First-principles data

1. interstitial B at the Σ5 (310)[001] symmetric tilt grain boundary in bcc Mo, 0 K tensile test normal to the GB at fixed cross section, one B solute per 0.31 nm² of GB, bicrystal model with 52 sites, 5.2 Å smallest width and 13 Å GB spacing, elongation relative to the clean bicrystal, tension positive: GGA-PBEsol (remark: not fully relaxed) normal stress (at 21% strain) 22.3 GPa, normal stress (at 24% strain) 22.2 GPa
2. Σ5 (310)/[001] symmetric tilt boundary in face-centred cubic Cu, uniaxial strain along the GB normal at 0 K with no lateral strain, 40-site bicrystal supercell, shortest dimension 3.6 Å, 12 Å between GBs, E<sub>cut</sub> = 520 eV, zero strain at the clean bicrystal length, positive in tension: GGA-PBEsol normal stress (at 0% strain) 1.0 GPa, normal stress (at 3% strain) 6.2 GPa, normal stress (at 6% strain) 10.4 GPa, normal stress (at 9% strain) 13.7 GPa, normal stress (at 12% strain) 16.0 GPa, normal stress (at 15% strain) 18.0 GPa